[DFT-r2SCAN] Cu2MgGeSe4 [I-4, no. 82]: incompressibility = 63 GPa
[r2SCAN+rVV10] YAsTe [Pnma, no. 62]: mean atomic volume = 25.2 Å³ per atom